Task: estimate the CCSD(T)//ωB97X-D3(BJ) result for the process TiH3Cl(g) + e⁻ → TiH2Cl⁺(g, rearranged) + H(g) + 2e⁻ (remark: not checked against measurements).
Answer: 0 K thermochemical limit for the reaction 9.96 eV

Q: What does PBEsol on r2SCAN geometries give for dissolved Nb in cubic Mo (Im-3m) (remark: the same calculation in r2SCAN missed its lab check on differences between solutes)?
A: The equilibrium activation energy for diffusion by the vacancy mechanism, relative to its most stable site is 4.25 eV.

Q: What does RPBE//r2SCAN+rVV10 give for a structurally rearranged, initially clean (001) face of monoclinic HfO2 that has adsorbed 11.4 HBr molecules per square nanometer (1.05 nm^2 surface supercell) (remark: a rebuilt layer, which a real surface needn't reach)?
A: The vacuum level offset between the modified and unmodified surfaces (modified minus unmodified), referenced to the bulk-like region of the slab is 0.67 eV.

Q: What does r2SCAN+rVV10 give for a C atom (bonded to H and 2 N; C-N 1.32 to 1.34 Å) of gaseous 1,2,4-triazole (isolated molecular species)?
A: The bonded C–H distance is 1.08 Å.

Q: What does LAK on r2SCAN geometries give for an O atom (bonded to 2 Ga and 1 Zn at 1.84 to 2.22 Å) in low-density a-InGaZnO4 model with ρ = 5.53 g·cm⁻³ (defect-free, melt-quenched sample 1) (remark: such values missed their lab check; a learned potential made the glass)?
A: The C_Q(¹⁷O) is 4.59 MHz.

Task: estimate the HSE06 result for the Pd_Zr defect in ferroelectric orthorhombic ZrO2 (remark: less sure for a partly filled d or f shell; the host's gap may be too narrow).
Answer: (0/−) acceptor level above the valence band 2.01 eV, (0/−) acceptor level below the conduction band 3.52 eV, (−/2−) double acceptor level above the valence band 2.68 eV, (−/2−) double acceptor level below the conduction band 2.85 eV, (2−/3−) triple acceptor level above the valence band 3.68 eV and (2−/3−) triple acceptor level below the conduction band 1.85 eV

Task: estimate the RPBE result for Zn diffusion along the Σ5(310)[001] STGB in fcc Cu (remark: the same calculation in r2SCAN missed its lab check).
Answer: segregation energy relative to the most stable site in bulk Cu (negative = favourable) -0.17 eV

Task: estimate the transition-state theory on optB88-vdW//r2SCAN+rVV10 result for the reaction O-H* + AsH3 → O-AsH2* + H2 on amorphous SiO2 film surface with an areal OH density of 4.1/nm² (in-plane cell area 1.45 nm², pressure of the gas 10 Pa) (remark: r2SCAN+rVV10 missed its lab check on sticking probabilities; one patch of a glass that a learned potential made; the slab has a lower form; with estimated vibrations).
Answer: common logarithm of the net per-site reaction rate in s⁻¹ at 150 °C, competition from other reactions ignored -22.9, common logarithm of the net per-site reaction rate in s⁻¹ at 250 °C, competition from other reactions ignored -18.3, common logarithm of the net per-site reaction rate in s⁻¹ at 350 °C, competition from other reactions ignored -15.1 and common logarithm of the net per-site reaction rate in s⁻¹ at 450 °C, competition from other reactions ignored -12.7

Q: What does HSE06 on r2SCAN geometries give for slip by 1/6[11-2] on (111) in cubic AlP (F-43m) (glide set, on the plane adjacent to a pre-existing intrinsic stacking fault, as in twinning) (remark: not checked against measurements)?
A: The unstable stacking fault energy γ_usf relative to the perfect crystal, relaxed only along the fault normal is 1490 mJ/m² and the generalized stacking fault energy (GSFE) at the end of the slip path, referenced to the perfect crystal, relaxed only normal to the fault plane is 14.8 mJ/m².

Task: estimate the transition-state theory on rev-vdW-DF2//r2SCAN+rVV10 result for the reaction [C7H5O2]* + Ru(tmm)(CO)3 → [C7H5O2]Ru(tmm)(CO)2* + CO (Ru(tmm)(CO)3 = tricarbonyl(trimethylenemethane)ruthenium) at a full inhibitor layer of benzoic acid (bound by PhCOOH + NH2* → C7H5O2* + NH3; 4.3 per nm²), less one molecule per cell, on non-crystalline Si3N4 with 4.3 surface NH2 and 4.3 surface NH per square nanometer (in-plane cell area 1.16 nm², pressure of the gas 10 Pa) (remark: not checked against measurements; its edge-sharing tetrahedra may be unusually reactive; one patch of a glass that a learned potential made; the slab has a lower form; with estimated vibrations).
Answer: common logarithm of the net per-site reaction rate in s⁻¹ at 150 °C, competition from other reactions ignored -18.6, common logarithm of the net per-site reaction rate in s⁻¹ at 250 °C, competition from other reactions ignored -15.1 and common logarithm of the net per-site reaction rate in s⁻¹ at 350 °C, competition from other reactions ignored -12.6

Q: What does LAK on r2SCAN geometries give for an In atom (neighbours O at 2.04, 2.12, 2.16, 2.19 and 2.20 Å; nearest metal Zn at 3.03 Å; 3.57 Å from the defect) at an O vacancy holding two H (charge +1; as two H on metals; the missing O was bonded to 2 In and 2 Zn; nearest metals Zn at 1.9 Å, In at 2.1 Å, In at 2.3 Å, Zn at 3.0 Å and Zn at 3.4 Å) in amorphous indium-zinc oxide (1:2 In:Zn) (remark: a learned potential made the glass; this form is never the stable one in HSE06)?
A: The local s spin magnetization inside the PAW sphere is -0.002 electrons, the l = 1 projected spin population in the atom's PAW augmentation sphere is -0.002 electrons and the local d spin magnetization in the PAW sphere is 0.001 electrons.

Task: estimate the r2SCAN result for N on O's site in amorphous In-Ga oxide (In:Ga = 1:2) (at an O site originally bonded to Ga at 1.88 Å, Ga at 1.94 Å, Ga at 2.03 Å, Ga at 2.07 Å) (remark: a learned potential made the glass; not checked against measurements, and a related check on crystals missed; a single hole may be bound too weakly; one site in one model).
Answer: (+/0) donor level below the conduction band 0.80 eV, (0/−) acceptor level below the conduction band 0.94 eV, (+/0) donor level above the valence band 1.19 eV and (0/−) acceptor level above the valence band 1.05 eV

Q: What does r2SCAN+rVV10 give for silicon and tin co-doped tetragonal-phase ZrO2 (P42/nmc), at 6.25% and 6.25% of cation sites, respectively (fully relaxed, single Zr28Si2Sn2O64 SQS) (remark: not checked against measurements; the tetragonal cell is distorted, and is tetragonal only on average; the cell is held, and may deform if free)?
A: The ε∞ (mean) is 4.91.

Q: What does rev-vdW-DF2 with HSE06 band edges give for Sb on Zn's site in Zn2SnO4 (P4122) (on the 4c site with 4 O neighbours at a mean 1.99 Å, with the pure elements as reservoirs) (remark: not checked against measurements)?
A: The midgap formation energy is 0.93 eV and the ground-state defect charge for EF − EV = Eg/2 is 1 e.

Task: estimate the r2SCAN+rVV10 on rescaled rev-vdW-DF2 geometries result for one F atom filling a monovacancy 4.4 Å beneath the W(110) surface (F displaced from the lattice site after relaxation) (remark: the same calculation in rev-vdW-DF2 missed its lab check on pure metals).
Answer: substitution energy ΔE_sub (F source: HF gas minus 0.5 H2, W sink: solid W) 4.92 eV

Q: What does r2SCAN ΔSCF on r2SCAN+rVV10 geometries give for a C atom (in C9H15Pt; bonded to 3 H and Pt; one of 3 alike) of the adsorbed product of the step Pt(MeCp)Me3 → C9H15Pt* + H* (Pt(MeCp)Me3 dissociates at a C-H bond of the ring's methyl) on Ru(0001) surface with a 1/4 ML p(2×2) oxygen adlayer in hcp hollow sites (0.99 nm⁻² coverage) (remark: not checked against measurements; the product may have lower forms; a charge-transfer final state, so the main line may lie higher)?
A: The C 1s BE shift (adsorbate-free surface WF added, ref. C bonded to 3 H and Pt in MeCpPtMe3 gas) is -0.07 eV and the final-state (screening) part of the C 1s shift (relative to C bonded to 3 H and Pt in gaseous Pt(MeCp)Me3, after adding the adsorbate-free surface's work function) is -1.45 eV.